Calculated properties

LDA predicts that the (001) surface of thenardite (Na2SO4) [Fddd] (15.6 Å film) has a CBM depth below vacuum of 2.7 eV.
optB86b-vdW gives RuSeTe [Pmn2_1] (remark: doubtful: it includes the strain energy of another functional's geometry) a formation energy per atom of -0.3 eV per atom.
PBE+D3(BJ) gives a (111)-oriented surface of fluorite-type AuIn2 (slab thickness = 3.8 Å) (remark: doubtful: it includes the strain energy of another functional's geometry) a surface energy σ of 0.8 J m-2.
LDA gives an In_Pb center in orthorhombic PbCl2 (1-in-8 replacement) (remark: doubtful: it includes the strain energy of another functional's geometry) a substitutional energy of 1.3 eV.